Computed values

We ran DFT (r2SCAN) on copper diffusing by the vacancy mechanism in V$_2$N (P$\bar{3}$1m) (V-site substitutional–vacancy pair, vacancy also on the V site) (remark: not checked against measurements; activation energies built on it missed their lab check) and found that its migration energy in the (001) plane is 2.75 eV, its upper limit on the migration energy for diffusion in all three dimensions is 2.79 eV and its peak energy of the highest impurity–vacancy exchange step, measured from the most strongly bound impurity–vacancy pair is 0.82 eV.
We ran DFT (r2SCAN) on $\mathrm{Ag_{i}}$ diffusion in polar orthorhombic HfO$_2$ (Pca2$_1$) (path: the lowest for long-range travel along one line, charge 0) (remark: not checked against measurements) and found that its barrier height for migration is 1.15 eV.
We ran DFT (r2SCAN) on $\mathrm{V_{Ti}}$-mediated $\mathrm{Mn_{Ti}}$ diffusion in C54 TiSi$_2$ (Fddd) (path: the lowest for long-range travel along one line) (remark: not checked against measurements) and found that its barrier height for migration is 4.09 eV.
We ran HSE06 on r2SCAN geometries on $\mathrm{W_{i}}$ diffusion in TiC (Fm$\bar{3}$m) (remark: not checked against measurements; a lower, disordered structure isn't counted; a hybrid on so coarse a k-mesh is unreliable in a metal) and found that its migration barrier in all three dimensions is 2.04 eV.
We ran PBEsol on r2SCAN geometries on $\mathrm{Mn_{i}}$ diffusion in WN (Pm$\bar{3}$m) (remark: not checked against measurements; a lower path may be missing) and found that its migration barrier in all three dimensions is 5.65 eV and its E$_{sol}$ of Mn at the highest saddle point (μ_Mn = E$_{bulk}$) is 5.58 eV.
We ran DFT (r2SCAN) on interstitial aluminum ($\mathrm{Al_{i}}$) in PtAl$_2$ (Fm$\bar{3}$m) (remark: this method missed its lab check on diffusion in compounds) and found that its barrier height for migration is 1.42 eV and its E$_a$ of diffusion including the defect formation energy, stoichiometric compound at 300 °C is 1.92 eV.
When a vacant Al site on the Al-terminated (111) facet of NiAl (structure type CsCl) (without reconstruction, thermodynamically most stable termination) is calculated with DFT (PBEsol) (remark: the same calculation in r2SCAN missed its lab check on pure metals' adatoms; this ideal face wouldn't be stable in equilibrium), the barrier height for migration is 1.14 eV and the ΔE$_f$ + ΔE$_m$ for diffusive transport, stoichiometric crystal at 300 °C is 1.67 eV.
When the Al vacancy on the Al/Sc-terminated (211) surface of L1_2 Al$_3$Sc (without reconstruction, thermodynamically most stable termination) is calculated with RPBE (remark: the same calculation in r2SCAN missed its lab check on pure metals' adatoms), the migration barrier along [01$\bar{1}$] is 1.07 eV and the total activation energy of diffusion (E$_{form}$ + E$_{mig}$) in the [01$\bar{1}$] direction, stoichiometric crystal at 300 °C is 1.74 eV.
We ran hybrid DFT (HSE06) on $\mathrm{F_{i}}$ diffusion in Ge-I (path: the lowest for long-range travel, charge -1) and found that its barrier height for migration is 0.66 eV.
When the hafnium vacancy ($\mathrm{V_{Hf}}$) in Hf$_2$Si (I4/mcm) is calculated with DFT (PBEsol) (remark: the same calculation in r2SCAN missed its lab check on diffusion in compounds), the migration barrier in the basal plane is 1.82 eV, the activation energy for diffusion in the basal plane (formation + migration), stoichiometric crystal at 300 °C is 5.83 eV, the migration barrier along c is 1.82 eV and the activation energy for diffusion along c (formation + migration), stoichiometric crystal at 300 °C is 5.83 eV.
When $\mathrm{F_{i}}$ diffusion in zincite (ZnO) (path: the lowest for long-range travel within one plane, charge -1) is calculated with DFT (r2SCAN) (remark: not checked against measurements), the barrier height for migration is 0.69 eV.
We ran RPBE on r2SCAN geometries on yttrium diffusing by the vacancy mechanism in NiSi (Pnma) (at a Ni lattice site with a paired Ni vacancy, cell axes ordered b < a < c) (remark: not checked against measurements; activation energies built on it missed their lab check) and found that its migration energy along [010] is 2.09 eV, its upper bound on the migration barrier within the (001) plane is 2.58 eV, its upper limit on the migration energy for diffusion in all three dimensions is 3.01 eV and its peak energy of the highest impurity–vacancy exchange step, measured from the most strongly bound impurity–vacancy pair is 2.09 eV.
When Co migration by the vacancy mechanism in ZrN (Fm-3m) (on Zr's site, paired with a vacancy of Zr) is calculated with optB86b-vdW on r2SCAN geometries (remark: not checked against measurements; activation energies built on it missed their lab check), the migration barrier in all three dimensions is 2.69 eV and the peak energy of the highest impurity–vacancy exchange step, measured from the most strongly bound impurity–vacancy pair is 0.48 eV.
We ran DFT (r2SCAN) on lithium diffusing by the vacancy mechanism in CoSi$_2$ (Fm$\bar{3}$m) (substituting for Si, as a complex with a vacant Si site) (remark: not checked against measurements; an upper bound; a lower path may be missing; activation energies built on it missed their lab check) and found that its migration barrier in all three dimensions is 1.67 eV and its peak energy of the highest impurity–vacancy exchange step, measured from the most strongly bound impurity–vacancy pair is 1.04 eV.
We ran RPBE on r2SCAN geometries on $\mathrm{Ru_{i}}$ diffusion in Ta$_2$AlC (P6$_3$/mmc) (remark: not checked against measurements) and found that its migration energy in the (001) plane is 0.38 eV, its upper limit on the migration energy for diffusion in all three dimensions is 8.41 eV and its E$_{sol}$ of Ru at the highest saddle point (μ_Ru = E$_{bulk}$) is 1.74 eV.
We ran DFT (r2SCAN) on the self-adatom on the (10$\bar{1}$1) surface of hexagonal close-packed ruthenium (in a larger cell of 144 sites, ideal cut, lowest-energy termination) (remark: this method missed its lab check; uses lower magnetic states in which it wasn't relaxed) and found that its migration barrier along [010] is 1.00 eV and its E$_m$ (⊥ [010]) is 1.02 eV.
We ran RPBE on the Ca vacancy on Ca-terminated C15 Al2Ca(111) (top atoms shifted to the lowest form found in the cut's own cell) (remark: the same calculation in r2SCAN missed its lab check on pure metals' adatoms; this form of the face wouldn't be stable in equilibrium) and found that its barrier height for migration is 0.44 eV.
We ran DFT (PBEsol) on the silicon vacancy ($\mathrm{V_{Si}}$) in NbSi$_2$ (P6$_2$22) (remark: the same calculation in r2SCAN missed its lab check on diffusion in compounds) and found that its migration barrier in the basal plane is 0.52 eV, its activation energy for diffusion in the basal plane (formation + migration), stoichiometric crystal at 300 °C is 3.02 eV, its migration barrier along c is 0.84 eV and its activation energy for diffusion along c (formation + migration), stoichiometric crystal at 300 °C is 3.34 eV.
When the Al adatom on Al/La-terminated C15 Al2La(111) (most stable rearrangement of the surface atoms found with 1×1 periodicity) is calculated with DFT (PBEsol) (remark: the same calculation in r2SCAN missed its lab check on pure metals' adatoms), the barrier height for migration is 1.31 eV and the ΔE$_f$ + ΔE$_m$ for diffusive transport, stoichiometric crystal at 300 °C is 1.53 eV.
When sodium diffusing by the vacancy mechanism in HfN (Fm$\bar{3}$m) (substituting for Hf, as a complex with a vacant Hf site) is calculated with optB86b-vdW on r2SCAN geometries (remark: not checked against measurements; activation energies built on it missed their lab check), the migration barrier in all three dimensions is 4.18 eV and the peak energy of the highest impurity–vacancy exchange step, measured from the most strongly bound impurity–vacancy pair is 2.55 eV.
We ran hybrid DFT (HSE06) on $\mathrm{C_{i}}$ diffusion in wurtzite AlN (P6$_3$mc) (path: the lowest for long-range travel within one plane, charge +2) (remark: not checked against measurements) and found that its barrier height for migration is 1.36 eV.
When $\mathrm{Ru_{i}}$ diffusion in Ta (P4$_2$/mnm) is calculated with RPBE on r2SCAN geometries (remark: not checked against measurements; activation energies built on it missed their lab check), the migration energy along [001] is 1.19 eV and the migration barrier in all three dimensions is 1.23 eV.
We ran DFT (PBEsol) on $\mathrm{C_{i}}$ diffusion in rock-salt TiN (path: the lowest for long-range travel) (remark: not checked against measurements) and found that its barrier height for migration is 1.55 eV, its activation volume for migration (positive when the barrier increases with pressure) is -1.5 Å^3, its strain derivative of the migration barrier for biaxial strain in the (001) plane (tensile positive), minimum over orientations is 26 meV/%, its biaxial strain sensitivity of the activation energy for migration, (001) plane, tension positive, signed maximum over orientations is 52 meV/%, its min. dE_m/dε over orientations (uniaxial stress ∥ [100], tensile ε > 0) is 11 meV/% and its highest change in migration barrier per unit tensile strain over all orientations, uniaxial stress along [100] is 33 meV/%.
We ran hybrid DFT (HSE06) on Ge migration by the interstitial mechanism in bixbyite In2O3 (Ia-3) (path: the lowest for long-range travel, charge +4) (remark: depends on the cell's size; not checked against measurements) and found that its barrier height for migration is 1.27 eV.